Calculated properties

Y6ZnIn2 [P-62m, #189] by r²SCAN -> magnitude of CQ(In) 329 MHz, highest-frequency In NQR line 54.8 MHz
SrMg4Zn [Pmma, #51] by r²SCAN -> magnitude of CQ(Zn) 4.97 MHz, highest-frequency Zn NQR line 1.36 MHz
MnNi2Ir [P4/mmm, #123] by r²SCAN -> magnitude of CQ(Ni) 6.70 MHz, highest-frequency Ni NQR line 3.35 MHz
YPdGa2Al [I-4m2] by r²SCAN -> magnitude of CQ(Al) 0.972 MHz, highest-frequency Al NQR line 0.292 MHz
MnVTe4 [P2/m] by r²SCAN+rVV10 -> magnitude of CQ(V) 4.70 MHz, highest-frequency V NQR line 0.950 MHz
CaNiRh [Imma, #74] by r²SCAN -> magnitude of CQ(Ni) 2.52 MHz, highest-frequency Ni NQR line 1.40 MHz, Rh-site Vzz -5.64 ×10²¹ V/m², Rh-site field-gradient asymmetry parameter 0.15
La2Pd4AlGe3 [P-4m2, #115] by r²SCAN -> magnitude of CQ(Al) 6.07 MHz, highest-frequency Al NQR line 1.82 MHz
Sc(SO4)(OH) [C2/c, #15] by r²SCAN -> magnitude of CQ(H) 0.290 MHz, highest-frequency H NQR line 0.222 MHz, S-site Vzz -0.93 ×10²¹ V/m², S-site field-gradient asymmetry parameter 0.83, magnitude of CQ(S) 1.57 MHz, highest-frequency S NQR line 0.869 MHz
Ti2Ir2Cu2GaAl [P-4m2, #115] by r²SCAN -> magnitude of CQ(Ga) 1.11 MHz, highest-frequency Ga NQR line 0.557 MHz, Al-site Vzz 0.01 ×10²¹ V/m²
Ca2Pd2Au5In [P4/mbm, #127] by r²SCAN -> magnitude of CQ(Pd) 121 MHz, highest-frequency Pd NQR line 34.0 MHz, In-site Vzz -0.96 ×10²¹ V/m², In-site field-gradient asymmetry parameter 0.00, magnitude of CQ(In) 18.0 MHz, highest-frequency In NQR line 3.00 MHz
VCrC [Fdd2] by r²SCAN -> magnitude of CQ(Cr) 12.8 MHz, highest-frequency Cr NQR line 7.32 MHz, C-site Vzz -0.57 ×10²¹ V/m², C-site field-gradient asymmetry parameter 0.58
Ba2MgC6O6N6 [R-3, #148] by r²SCAN -> magnitude of CQ(Mg) 2.35 MHz, highest-frequency Mg NQR line 0.705 MHz, C-site Vzz 3.05 ×10²¹ V/m², C-site field-gradient asymmetry parameter 0.17, O-site Vzz 12.4 ×10²¹ V/m², O-site field-gradient asymmetry parameter 0.95
ZrVFe [Imma, #74] by r²SCAN -> magnitude of CQ(V) 1.95 MHz, highest-frequency V NQR line 0.419 MHz, Fe-site Vzz -1.22 ×10²¹ V/m², Fe-site field-gradient asymmetry parameter 0.30
Ta2MnPd8 [C2/m, #12] by r²SCAN -> magnitude of CQ(Mn) 15.6 MHz, highest-frequency Mn NQR line 4.53 MHz
Li5NIBr [Imm2, #44] by r²SCAN -> magnitude of CQ(I) 96.7 MHz, highest-frequency I NQR line 28.9 MHz, Br-site Vzz -1.79 ×10²¹ V/m², Br-site field-gradient asymmetry parameter 0.46, magnitude of CQ(Br) 13.4 MHz, highest-frequency Br NQR line 6.91 MHz
KCaH3 [Pnma, #62] by r²SCAN -> magnitude of CQ(Ca) 0.136 MHz, highest-frequency Ca NQR line 0.028 MHz
Sr2CaO3 [P-3m1, #164] by r²SCAN -> magnitude of CQ(Ca) 1.40 MHz, highest-frequency Ca NQR line 0.300 MHz
HfTi2IrAu2Al3 [Amm2, #38] by r²SCAN -> magnitude of CQ(Ti) 9.50 MHz, highest-frequency Ti NQR line 1.96 MHz
C6H16Cl4CoN2 [C2/c, #15] by r²SCAN+rVV10 -> magnitude of CQ(Co) 19.6 MHz, highest-frequency Co NQR line 4.16 MHz
Sc2ZrFe [Cmcm, #63] by r²SCAN -> magnitude of CQ(Zr) 21.6 MHz, highest-frequency Zr NQR line 5.91 MHz, Fe-site Vzz 1.57 ×10²¹ V/m², Fe-site field-gradient asymmetry parameter 0.16
Sr2HfCl8 [C2/m, #12] by r²SCAN+rVV10 -> magnitude of CQ(Hf) 1221 MHz, highest-frequency Hf NQR line 261 MHz
BaPr2ZnO5 [I4/mcm, #140] by r²SCAN -> magnitude of CQ(Zn) 17.6 MHz, highest-frequency Zn NQR line 5.28 MHz
potassium lithium sulfate [Pna21, #33] by r²SCAN -> magnitude of CQ(Li) 0.060 MHz, highest-frequency Li NQR line 0.030 MHz, S-site Vzz 0.174 ×10²¹ V/m², S-site field-gradient asymmetry parameter 0.66, magnitude of CQ(S) 0.292 MHz, highest-frequency S NQR line 0.156 MHz
C16H13NO3S [P-1, #2] by r²SCAN+rVV10 -> magnitude of CQ(S) 13.8 MHz, highest-frequency S NQR line 6.92 MHz